DFT results

We ran HSE06@PBE on 2H ε-gallium selenide and found that its theoretical minimum direct energy gap is 1.492 eV. As measured, it has a smallest direct gap of 2.03 eV (ε, single crystal, 300 K, from excitonic lineshape fit to absorption edge, E perpendicular to c, optical absorption).
When β-germanium nitride(0001) surface (film 4.6 angstroms in thickness) is calculated with LDA, the theoretical minimum direct energy gap is 0.441 eV.
When ordered LiTa0.5Nb0.5O3(11-20) surface (R-3) (film 5.2 angstroms in thickness) is calculated with HSE06@PBE, the theoretical minimum direct energy gap is 5.345 eV.
We ran rev-vdW-DF2 on GeBi2Se4 (R3m) and found that its theoretical minimum direct energy gap is 0.351 eV.